1. hexagonal WC (space group P-6m2): LDA D(E) averaged from about 0.4 eV below to about 0.4 eV above EF 0.166 states/eV per atom
2. AlTa4C3 MAX phase, Ti-on-Ta substitution (6-fold site), x_Ti = 12.5%: r²SCAN-L D(E) averaged from about 0.4 eV below to about 0.4 eV above EF 0.259 states/eV per atom
3. Cu2Au4Sr3 (space group C2/m): mBEEF D(E) averaged from about 0.4 eV below to about 0.4 eV above EF 0.380 states/eV per atom
4. ZnAu2Pt (space group I-4m2), neutral Au vacancy defect (site 1 of 2), cell size N_atoms = 32: r²SCAN D(E) averaged from about 0.4 eV below to about 0.4 eV above EF 0.269 states/eV per atom
5. La3Pt8Zn (space group Cm): r²SCAN D(E) averaged from about 0.4 eV below to about 0.4 eV above EF 0.445 states/eV per atom
6. ordered Sn0.125Si0.875 (space group P21/m), neutral F at an interstitial site, cell size N_atoms = 32: PBEsol D(E) averaged from about 0.4 eV below to about 0.4 eV above EF 0.088 states/eV per atom
7. MgLaZnIn2 (space group I-4m2), neutral Zn vacancy, 25-atom cell: r²SCAN+SOC D(E) averaged from about 0.4 eV below to about 0.4 eV above EF 0.416 states/eV per atom
8. Bi2Sn6Pd (space group P31m), neutral Sn vacancy defect (2-fold site), cell size N_atoms = 27: r²SCAN D(E) averaged from about 0.4 eV below to about 0.4 eV above EF 0.457 states/eV per atom
9. Fe4MnW (space group F-43m), Mo-on-W substitution, 1 of 4 replaced: PBEsol (remark: doubtful) D(E) averaged from about 0.4 eV below to about 0.4 eV above EF 1.192 states/eV per atom, near-EF spin polarization -16.72 %, net μ_spin per cell 34.5 μB, max. atomic spin moment ms 2.946 μB
10. pyrite-type PdSe2, Be-on-Pd substitution, 1 of 16 replaced: r²SCAN+SOC D(E) averaged from about 0.4 eV below to about 0.4 eV above EF 0.545 states/eV per atom
11. Co2AgAl (space group P-6m2), Pb substituting for Ag, 1 in 9: r²SCAN D(E) averaged from about 0.4 eV below to about 0.4 eV above EF 0.552 states/eV per atom, near-EF spin polarization -37.24 %, max. atomic spin moment ms 1.552 μB
12. NbZrSb (space group Pnma): HSEsol D(E) averaged from about 0.4 eV below to about 0.4 eV above EF 0.381 states/eV per atom
13. Ni2Ti3HfSi4 (space group Amm2): MS-B86bl D(E) averaged from about 0.4 eV below to about 0.4 eV above EF 0.507 states/eV per atom, E_mix (ref. Ti2NiSi2 and Hf2NiSi2, both P4/mbm) 1.841 meV atom⁻¹
14. Co2NiCu3Al6 (space group P1), Mg substituting for Cu (site 2 of 3), 1 in 9: HSE12 D(E) averaged from about 0.4 eV below to about 0.4 eV above EF 0.159 states/eV per atom, near-EF spin polarization -12.80 %, max. atomic spin moment ms 1.571 μB
15. ZrHfSe2Te2 (space group P3m1), Nb-on-Zr substitution (site 1 of 2), 1 of 6 replaced: r²SCAN+D3(BJ) D(E) averaged from about 0.4 eV below to about 0.4 eV above EF 0.295 states/eV per atom
16. MoTa3S6Se2 (space group Imm2), neutral Ta vacancy defect (next to 4 S and 2 Se), cell size N_atoms = 24: r²SCAN+D3(BJ) D(E) averaged from about 0.4 eV below to about 0.4 eV above EF 0.562 states/eV per atom
17. Ga2Au8Mg (space group P-1), neutral Ga interstitial, cell size N_atoms = 33: r²SCAN+SOC D(E) averaged from about 0.4 eV below to about 0.4 eV above EF 0.270 states/eV per atom
18. AlNiIrY2 (space group Imm2), Pd-on-Ir substitution, x_Pd = 16.7%: r²SCAN D(E) averaged from about 0.4 eV below to about 0.4 eV above EF 0.707 states/eV per atom
19. TiVO4 (space group I41md): GAM D(E) averaged from about 0.4 eV below to about 0.4 eV above EF 0.312 states/eV per atom, near-EF spin polarization 98.99 %, max. atomic spin moment ms 1.096 μB
20. Rh3W (space group P63/mmc), In-on-Rh substitution, 1 of 18 replaced: HSE06 (remark: doubtful: the average over energy may be far from the value at the Fermi level itself, and can even change the other way) D(E) averaged from about 0.4 eV below to about 0.4 eV above EF 0.471 states/eV per atom
21. RhNbAs2 (space group Pnma), Co-on-Rh substitution, 1 of 8 replaced: r²SCAN D(E) averaged from about 0.4 eV below to about 0.4 eV above EF 0.489 states/eV per atom
22. Ni2Ge (space group P63/mmc), Mn substituting for Ge, 8.33% Mn: PBEsol D(E) averaged from about 0.4 eV below to about 0.4 eV above EF 0.588 states/eV per atom, near-EF spin polarization 0.59 %, net μ_spin per cell 4.629 μB, max. atomic spin moment ms 3.402 μB
23. AlTi4CN2 (space group P63/mmc): mTASK D(E) averaged from about 0.4 eV below to about 0.4 eV above EF 0.348 states/eV per atom
24. VHf2Nb3GeSi2 (space group Amm2): optPBE-vdW D(E) averaged from about 0.4 eV below to about 0.4 eV above EF 0.672 states/eV per atom
25. Rh6SrAs4 (space group P-6m2), Si-on-As substitution (9-fold site), 1 of 12 replaced: rev-vdW-DF2 D(E) averaged from about 0.4 eV below to about 0.4 eV above EF 0.481 states/eV per atom
26. PtPd5Sc2Si (space group Cm): r²SCAN D(E) averaged from about 0.4 eV below to about 0.4 eV above EF 0.345 states/eV per atom
27. GaTaHf (space group Ima2): r²SCAN+SOC D(E) averaged from about 0.4 eV below to about 0.4 eV above EF 0.441 states/eV per atom
28. WTaGeSi3 (space group P4mm), Zr-on-W substitution, 1 of 4 replaced: r²SCAN+SOC D(E) averaged from about 0.4 eV below to about 0.4 eV above EF 0.250 states/eV per atom
29. Ga4Rh3 (space group R-3m): PBEsol D(E) averaged from about 0.4 eV below to about 0.4 eV above EF 0.436 states/eV per atom
30. SrAu6Ga4 (space group P-6m2), Cd substituting for Ga (9-fold site), 1 in 12: HSE12 D(E) averaged from about 0.4 eV below to about 0.4 eV above EF 0.277 states/eV per atom
31. Al2PdPtCa (space group P4/nmm), neutral Ca interstitial, cell size N_atoms = 30: HSE06 D(E) averaged from about 0.4 eV below to about 0.4 eV above EF 0.359 states/eV per atom
32. Ga2IrHf5 (space group Fmmm), neutral Hf vacancy defect (4-fold site), cell size N_atoms = 32: HISS D(E) averaged from about 0.4 eV below to about 0.4 eV above EF 0.716 states/eV per atom